N substituting for O near the a-Al2O3/a-In3GaZn2O8 interface (z = 0.1 Å into a-In3GaZn2O8 (z = 0 at interface 1), bonding neighbors: 1 Al, 1 Ga, 1 In) was studied in HSE06 (remark: one site in one model; its depth differs with its charge), where its spin-only total magnetic moment of the supercell, charge state +5 equals 0.00 μ_B, its d(N–O), shortest bond of the N atom, q = +5 equals 1.193 angstrom and its atomic charge of N in the intrinsic atomic orbital basis, charge state +5 equals 0.34 e. Within r2SCAN+rVV10//rev-vdW-DF2, CHCHCCHCH on the (001) face of Al/Cu-terminated η2-CuAl in the b < c < a setting (remark: the same calculation in rev-vdW-DF2 missed its lab check) is found to have an energy of formation from CH4(g) and H2(g) of 6.46 eV. polar orthorhombic Hf0.75Zr0.25O2 (space group 29) with cation-site La at 12.5% and compensating O vacancies on 3.12% of the O sublattice (zero stress, single Hf21Zr7La4O62 SQS, homogeneous polarization switching via Pbcm, O ions crossing the cation planes) was studied in r²SCAN (remark: not checked against measurements; includes an atom's hop to another site), where its polarisation switching barrier equals 167.0 meV per formula unit, its energy of the switched state relative to the initial state, with the dopant sites unchanged equals 28.3 meV per formula unit and its spontaneous polarisation along c, taken as half the switched charge equals 69.2 μC/cm². Within r2SCAN+rVV10, an unsupported 6-cation-layer ZrO2 (-111) slab cleaved from the monoclinic P21/c phase (2×1 in-plane supercell, bare slab, 2 Y replacing Zr plus 1 O vacancy in a 89 Å² cell, dopants in the topmost cation layer) (remark: this method missed its lab check) is found to have a ΔE_seg of Y from the middle of the slab (favorable if < 0) of -1.127 eV per Y. Within r2SCAN on HSE06 geometries, a defect pair of lanthanum at the zirconium position and a hydrogen interstitial in zircon-type ZrSiO4 (charge +1, spin 1/2, about C1 symmetry, nucleus: Zr with 8 O at 2.06 to 2.30 Å, 2.22 Å from the atom with the most spin) (remark: this charge is never the stable one; the isotropic part lacks core polarization; in a test radical the isotropic part was over 25% off the all-electron value) is found to have a ⁹¹Zr anisotropic hyperfine coupling constant b (A∥ = a + 2b) of 0.50 MHz. the reaction Mo(CH2CHCH2)Cp(CO)2* → Mo(cyclo[CCHCHCHCH])(CH2CHCH2)(CO)2* + H* on Mo(110) precovered with 4.6 NH per nm² (surface cell area 1.75 nm²) was studied in harmonic transition-state theory on optB88-vdW//rev-vdW-DF2 (remark: the same calculation in rev-vdW-DF2 missed its lab check on clean surfaces' barriers; the barrier may be too high, as the path starts above the reactants' lowest state; may be too fast, as any rise to the separated fragments isn't counted), where its log₁₀ of the forward rate constant k_f (s⁻¹) at 200 °C equals -2.8, its log₁₀ of the forward rate constant k_f (s⁻¹) at 300 °C equals -0.1, its log₁₀ of the forward rate constant k_f (s⁻¹) at 400 °C equals 1.9 and its log10 of the probability of reaction per impinging gas molecule at 300 °C, provided the layer does not block it equals 0.0. Within PBE0-D3(BJ)//ωB97X-D3(BJ), the gas-phase dissociative electron attachment e⁻ + CrCp(CO)(NO) → Cr(CO)(NO) + Cp⁻ (remark: not checked against measurements) is found to have a 0 K thermochemical limit for the reaction of 1.87 eV. Within r²SCAN, cleavage fracture along a (-111) sheet of H_i defects in hafnium dioxide (No. 14) (baddeleyite structure, axes a < b < c, β = 100°, 4.57 H per nm² or 2 per primitive cell of the plane, neutral cell, cut between atomic planes 0.67 Å apart, with O outermost on both sides, with H on the relaxed surface after cleaving) is found to have a Bader charge on H (lower of 2 distinct values) of -0.02 e, a higher of the 2 different partial charges on hydrogen from Bader analysis of 0.03 e, a shortest H-H interatomic distance of 0.752 angstrom, an outward offset Δz of H from the outermost host atom along the surface normal (lower of 2 unique values) of 1.23 angstrom and a H height above the topmost host atom (higher of 2 distinct values) of 1.34 angstrom. Within r2SCAN on r2SCAN+rVV10 geometries, one Cl2 molecule in a-SiO2 (1 OH per 6 Si, Si36O75H6 supercell) (at one cell's bottleneck, in a ring of 11 Si and 11 O atoms, centred 2.07 Å from the nearest atom of the undisturbed glass, closest contact Cl to O 2.68 Å) (remark: not checked against measurements; the glass is a bond-switching model; counted from a lower form of the glass; a lower path may be missing) is found to have an E_TS − E_gas for permeation (TS: highest point of the easiest path through the glass, gas: free-gas reference state) of 2.46 eV and an E_TS − E_min for diffusion (TS: highest point of the easiest path through the glass, min: lowest-energy site) of 2.35 eV. Ag on C's site in C (Fd-3m) (charge 0, spin 3/2, about Td symmetry, nucleus: C with 4 C at 1.52 to 1.55 Å, 3.93 Å from the atom with the most spin, mean of 12 alike) was studied in PBEsol on HSE06 geometries, where its ¹³C isotropic hyperfine parameter a_iso equals 11.0 MHz, its anisotropic ¹³C HFC A_aniso (A∥ = A_iso + 2A_aniso) equals 1.45 MHz and its Voronoi atomic spin population ρ equals 0.034 electrons. Ti45Si30O25 as a non-crystalline solid (generated by melt quenching) was studied in GGA-PBEsol (remark: a learned potential made the glass), where its typical distance from O to the nearest atom of the same element equals 2.55 angstrom, its typical distance from O to its nearest Si neighbor equals 3.07 angstrom, its typical distance from O to its nearest Ti neighbor equals 1.94 angstrom, its typical distance from Si to the nearest atom of the same element equals 2.42 angstrom, its typical distance from Si to its nearest Ti neighbor equals 2.54 angstrom and its typical distance from Ti to the nearest atom of the same element equals 2.87 angstrom. Ru replacing Co at the commensurate interface of B20 CoSi(001) with O-terminated α-quartz SiO2(0001) (one solute atom per 1.54 nm², with SiO2 strained 2.9% and 1.8% to fit a 8:7 surface-cell match at 0° rotation) was studied in r²SCAN (remark: this method missed its lab check; an idealized interface, with no sites tried inside the SiO2; the partner has distorted; r2SCAN probably overstates its magnetism; the host has moments that may be an artifact; the interface was relaxed in a higher electronic state; the conductor would break within itself first; the fracture surfaces are metastable; the bare oxygen-rich face may have a lower form), where its Rice-Wang ΔW_sep per solute, solute retained on the cleaved CoSi surface (< 0 embrittling) equals -0.12 eV and its shift in the work of separation per unit interface area due to segregation, for cleavage leaving the solute on CoSi equals -0.01 J/m2. O-site Cl in amorphous In-Ga mixed oxide ([In]:[Ga] = 1:5) (O site, originally CN = 3 with r(O–Ga) = 1.84, 1.84, 1.92 Å) was studied in HISS (remark: a learned potential made the glass; not checked against measurements; one site in one model; includes a lasting rearrangement of the glass), where its Fermi level, counted upwards from the conduction band minimum, at which the ion takes two electrons and parts into a neutral O vacancy and a distant ion (charge +1) equals -0.03 eV. Within DD-r2SCAN, an iron interstitial in corundum (aluminium oxide) (net spin moment: 3 μB for charge +1, 2 μB for charge 0) (remark: such values missed their lab check) is found to have a vertical PL energy, conduction band electron captured by the defect at q = +1 of 0.60 eV, a vertical photoionisation energy for electron release from charge state 0 of 3.21 eV, a vertical emission energy for radiative capture of a hole by the defect in charge state 0 of 6.94 eV and a vertical valence-band-to-defect transition energy, initial charge +1 of 9.55 eV. Within GGA-PBEsol, vanadium atoms randomly occupying ruthenium lattice sites in ruthenium metal (No. 194) (3.1 defects per 100 lattice sites) is found to have a DOS at E_F of 0.81 states/(eV atom). Within r2SCAN+rVV10, the reaction GeCl3* + H* → GeCl2* + HCl(g) (elimination from an adsorbed fragment; the group's Cl leaves with the other site's H) at neighbouring atoms of two dimers in one row (Ge-GeCl3 and Ge-H) on otherwise H-covered Ge(001)-2×1 (2.56 nm² cell) (remark: the path's product lies well above the lowest) is found to have a ZPE correction to the reaction energy, with separated products as the final state of -0.08 eV. The reaction Si-Si + HCl → Si-Cl + H-Si of one molecule with one Si-Si bond in amorphous silicon nitride with excess silicon and 13 at.% incorporated H (SiN:H, simulated as Si52N56H16) (for one 2.41 Å bond taken as typical, with Si (coordinated to 3 N and 1 Si, at 107°, 110° and 111° to the bond) displaced from the attacked Si (coordinated to 1 H, 2 N and 1 Si)) was studied in r2SCAN+rVV10 (remark: this method missed its lab check on reaction energies; the glass is a bond-switching model), where its ΔG_r (T = 25 °C, p_i = 1 bar for every gas) equals 0.83 eV, its ΔG_r (T = 400 °C, p_i = 1 bar for every gas) equals 1.45 eV and its ΔG_r (T = 900 °C, p_i = 1 bar for every gas) equals 2.25 eV. Hf migration by the vacancy mechanism in Ti2AlN (P63/mmc) (on Al's site, paired with a vacancy of Al) was studied in r²SCAN (remark: this method missed its lab check; an upper bound; diffusion in real samples may be far faster), where its equilibrium-vacancy diffusion activation energy with μ_Al set to bulk Al equals 4.13 eV. Within GGA-PBEsol, In at the Cu(001)/TiN(001) coincidence interface (one solute atom per 0.83 nm², with TiN strained 1.5% and 1.5% to fit a 13:9 surface-cell match at 33.7° rotation) (remark: the same calculation in r2SCAN missed its lab check; an idealized interface, with no sites tried inside the TiN) is found to have a free-surface minus interface segregation energy per solute atom (Rice-Wang, negative = embrittling), with the solute on the Cu fracture surface of -0.58 eV. CoCl2* + Si* → CoCl* + SiCl* on CoSi2(111) (Si termination, precovered with 16.1 Si per nm²) (surface cell area 1.12 nm²) was studied in harmonic transition-state theory on RPBE//rev-vdW-DF2 (remark: it may split as it lands; the barrier may be too low, as DFT didn't follow the whole path; DFT didn't follow the whole path), where its log10 of the forward rate constant in s⁻¹ at 200 °C, per site at unit coverages equals 10.7, its log10 of the forward rate constant in s⁻¹ at 300 °C, per site at unit coverages equals 11.1 and its log10 of the forward rate constant in s⁻¹ at 400 °C, per site at unit coverages equals 11.4. Within LAK on r2SCAN geometries, AlSb (F-43m) with 6.25% of the Al atoms replaced by Cd (1.1×10²¹ cm⁻³) (periodic impurity array (q = 0), undoped r2SCAN+rVV10 latt. params., w/o SOC) (remark: not checked against measurements) is found to have a valence band edge shift due to doping (lowest split component) of -0.656 eV, a spectral weight carried by the lowest component of the split valence band maximum of 9 %, a shift caused by doping in the second lowest of the levels split from the top of the valence band of 0.186 eV and a weight of the second-lowest split VBM level in the spectral function of 88 %. rutile GeO2 (P42/mnm) with Cl/(Cl+O) = 1.04% (7.5×10²⁰ cm⁻³) (periodic neutral impurities, r2SCAN lattice of the undoped host, spin-orbit coupling neglected) was studied in r²SCAN (remark: not checked against measurements), where its E_F − E_CBM equals 0.878 eV. Within transition-state theory on PBEsol with r2SCAN+rVV10's prefactor, a single Mo adatom at a B step (with a triangular microfacet) of Ag(111) (remark: the same calculation in r2SCAN+rVV10 missed its lab check on barriers; the adatom is metastable, as it's lower once it enters or rearranges the surface; the prefactor is assumed, and may be tenfold off; only a scale, as the barrier is under 3 kT) is found to have a rate constant k(100 °C) per path for descent of the step by the exchange mechanism of 9.9e+10 s⁻¹, a rate constant k(250 °C) per path for descent of the step by the exchange mechanism of 2e+11 s⁻¹ and a rate constant k(400 °C) per path for descent of the step by the exchange mechanism of 2.9e+11 s⁻¹. Within r²SCAN, a Zn atom (neighbours O at 1.91, 1.98, 1.99 and 2.32 Å; nearest metal Ga at 2.91 Å; 4.74 Å from the defect) at an O vacancy with one H 2.4 Å away (charge 0; as H on metal; the missing O was bonded to 2 In, 1 Ga and 1 Zn; the metals nearest to the vacant site are In at 2.0 Å, In at 2.0 Å, In at 2.6 Å, In at 3.3 Å and Ga at 3.5 Å) in amorphous In-Ga-Zn-O (In:Ga:Zn = 5:1:3) (remark: not checked against measurements; a learned potential made the glass; the structure isn't a minimum in HSE06; it may ionize in a larger cell; the isotropic part lacks core polarization; this form is never the stable one in HSE06) is found to have a contact hyperfine coupling to the Zn-67 nucleus of 40.6 MHz, a principal ⁶⁷Zn HFCC (smallest in magnitude) of 40.0 MHz, an intermediate-magnitude principal value of the ⁶⁷Zn hyperfine tensor of 40.0 MHz and a principal value of A(⁶⁷Zn) with the largest magnitude of 41.7 MHz. Within collision-limit rate theory on CCSD(T)//ωB97X-D3(BJ), the gas-phase formation of Hf(NH2)3I and HI from Hf(NH2)2I2 and NH3 by protonolysis (remark: the same calculation in ωB97M-V missed its lab check on rates; no saddle was found, and the real rate may be far lower; a second search found a slower path, over a saddle) is found to have a log10 of an upper limit on the rate constant (cm³ molecule⁻¹ s⁻¹) at 100 °C in the high-pressure limit of -20.7, a log10 of an upper limit on the rate constant (cm³ molecule⁻¹ s⁻¹) at 200 °C in the high-pressure limit of -18.3, a log10 of an upper limit on the rate constant (cm³ molecule⁻¹ s⁻¹) at 300 °C in the high-pressure limit of -16.6 and a log10 of an upper limit on the rate constant (cm³ molecule⁻¹ s⁻¹) at 400 °C in the high-pressure limit of -15.4. A surface Ti atom (bonded to 5 N, and to Cl of the adsorbate; 0.1 Å below the adsorbate-free surface's top heavy atom; one of 2 alike) beside reacted SiMe2Cl2 (split into C2H6ClSi (on Ti) and Cl (on Ti)) on pristine TiN(100) (at a coverage of 0.86/nm²) was studied in PBEsol ΔSCF on r2SCAN+rVV10 geometries (remark: its lab check passed, but had no case like this; other products may be lower), where its E_B(Ti 2p3/2) − E_B(substrate Ti 2p3/2) equals 0.19 eV. Within RPBE, Mg at the coincidence heterointerface of Rh(111) on Si-terminated 3C-SiC(111) (one solute atom per 0.75 nm², with SiC strained 0.7% and 0.7% to fit a 4:3 surface-cell match at 30° rotation) (remark: not checked against measurements; an idealized interface, with no sites tried inside the SiC) is found to have a minimum segregation energy over all sites, relative to a substitutional site in bulk Rh (negative if bound) of -0.27 eV. The band of the bend of OH bonded to Ga and In (the lower in wavenumber of 2 such; one mode per cell) at the reacting site after the step O-H* + TiCl4 → O-TiCl3* + HCl on amorphous InGaZnO4 with 6.9 OH per nm² (1.2 nm² cell) was studied in GGA-PBEsol (remark: not checked against measurements; one small patch, and a learned potential made the glass; the product may have lower forms), where its IR band intensity per simulation cell (electric field along the surface normal) equals 3.8 km/mol. Within ωB97X-D3(BJ), the transition state for the gas-phase protolysis reaction Ti(OH)3I + H2O → Ti(OH)4 + HI (along the singlet reaction coordinate) is found to have an imaginary frequency ν‡ (absolute value) of 523 cm⁻¹ and a total Hirshfeld charge of the reactant 1 fragment of -0.01 e. The recoil ejection of AlF from the surface of initially bare Al(111), then modified (added F: 3.6 per nm²) (kick along the outward normal to the group AlF as a whole with ligands that it shared with its neighbours, which has 8 Al-Al and 1 F-Al bonds to the surface and whose Al lies 3.72 Å below the highest atom, 0.83 nm² cell at 0 K, one trajectory after a recoil of 4.942 eV) was studied in r2SCAN molecular dynamics, where its restoring force on AlF at 13.07 fs equals 1.98 eV/Å, its restoring force on AlF at 23.79 fs equals 2.67 eV/Å, its restoring force on AlF at 39.96 fs equals 1.89 eV/Å, its restoring force on AlF at 57.89 fs equals 1.26 eV/Å, its restoring force on AlF at 84.41 fs equals 0.80 eV/Å and its restoring force on AlF at 113.47 fs equals 0.56 eV/Å. Within HSE06, a defect pair of carbon at the boron position and a nitrogen-site vacancy in h-boron nitride (at the measured lattice, charge +1, spin 1/2, about C2v symmetry, nucleus: C with 2 N at 1.32 Å, part of the defect and with the most spin) is found to have a ¹³C isotropic hyperfine parameter a_iso of 602 MHz, an anisotropic ¹³C HFC A_aniso (A∥ = A_iso + 2A_aniso) of 54.2 MHz, a Voronoi atomic spin population ρ of 0.582 electrons, an atomic s spin population ρ_s (PAW sphere) of 0.089 electrons and a p-orbital spin population in the atom's PAW sphere of 0.313 electrons. Within HSE06 ΔSCF on r2SCAN geometries, an O atom (neighbours Ga at 1.85 Å (which has 4 O), Zn at 1.99 Å (4 O), In at 2.17 Å (6 O), In at 2.43 Å (4 O); 3.06 Å from the defect) at an O vacancy holding two H (charge 0; as two H on metals; the missing O was bonded to 3 In and 1 Ga; nearest metals Ga at 1.8 Å, In at 2.3 Å, In at 2.4 Å, In at 2.5 Å and In at 3.6 Å) in amorphous In-Ga-Zn oxide (In:Ga:Zn = 10:1:1) (remark: not checked against measurements; a learned potential made the glass; includes a lasting rearrangement of the glass) is found to have an O 1s XPS binding energy shift vs. the mean over O atoms in the defect-free film of 0.21 eV.